{"formula": "Rb₄ThO₄", "sg": "#12", "xc": "r²SCAN", "electron effective mass along [010] [m0]": 0.66, "electron effective mass at 22° from [101] [m0]": 0.74, "effective mass of electrons in the [101̄] direction [m0]": 0.78}
{"formula": "Ba₂Sr₅Sb₃O₂", "sg": "#139", "xc": "r2SCAN+rVV10", "shear modulus of elasticity [GPa]": 24.6, "Young modulus [GPa]": 62.0, "Poisson's ratio ν": 0.26, "crystallographic density Dx [g cm⁻³]": 5.09, "bulk modulus [GPa]": 42.6, "universal elastic anisotropy index": 0.40}
{"formula": "YTeF", "sg": "#129", "xc": "r²SCAN", "heat of formation [eV/atom]": -2.84}
{"formula": "YbCo3P2", "sg": "Pmmn", "xc": "r²SCAN", "barycentre of the filled part of the P 3p band referenced to the Fermi energy [eV]": -5.09}
{"formula": "Lu3As2Se", "sg": "P-3m1", "xc": "r²SCAN", "interband part of Im ε(ω) at a photon energy of 0.5 eV": 27, "interband part of Im ε(ω) at a photon energy of 0.75 eV": 5.2, "interband part of Im ε(ω) at a photon energy of 1 eV": 1.7, "interband part of Im ε(ω) at a photon energy of 1.25 eV": 0.80, "interband part of Im ε(ω) at a photon energy of 1.5 eV": 0.47, "interband part of Im ε(ω) at a photon energy of 2 eV": 2.8}
{"formula": "Mn2CrSe4", "sg": "P-1", "xc": "r²SCAN", "unscreened plasma frequency [eV]": 1.26, "root-mean-square Fermi velocity [×10⁵ m/s]": 2.79, "electrical resistivity times electron MFP [×10⁻¹⁶ Ω m²]": 91.9, "lowest free-carrier plasma energy [eV]": 0.68, "highest plasma frequency ωp in any direction [eV]": 1.74, "product of bulk resistivity and mean free path (ρ0λ) along the optimal axis [×10⁻¹⁶ Ω m²]": 49.1}
{"formula": "Ta₁₃Nb₃", "sg": "#38", "xc": "r²SCAN", "absorption cross section per unit volume of a small sphere in water from 400 to 700 nm [μm²/μm³]": 18, "absorption cross section per unit volume of a small sphere in water from 700 to 1350 nm [μm²/μm³]": 3.7}
{"formula": "BiAuIn₄Se₈", "sg": "#160", "xc": "r2SCAN+rVV10", "average QTAIM atomic volume of Bi [Å³]": 23.1, "average QTAIM atomic volume of Au [Å³]": 28.4, "average QTAIM atomic volume of In [Å³]": 18.4, "average QTAIM atomic volume of Se [Å³]": 31.5}